Calculated properties

r2SCAN gives tetragonal Sn8Bi intermetallic in I4/mmm a reflectance (450 nm) of 85 %, a reflectance (550 nm) of 83 %, a reflectance (633 nm) of 86 % and a reflectance (650 nm) of 86 %.
r2SCAN predicts that monoclinic Ti5S8 (titanium sulfide) in C2/m has a magnetic moment of 0.00 μB per atom.
r2SCAN+U predicts that TlMoF4 in C2/c has an energy above hull of 0.0 meV/atom, a density of 6.33 g/cm³ and a formation energy with spin-orbit coupling of -2.515 eV/atom.
r2SCAN+U gives monoclinic LaVF5 (lanthanum vanadium fluoride) in C2/c an electron mass (along c) of 26 m_e.